compound; symmetry; case; functional; longest P–neighbour distance in the first coordination sphere [angstrom]; mean transverse normal strain [%]
Ga2B3P5; Imm2; -2.4% uniaxial strain along [001]; PBEsol; 2.040; 0.639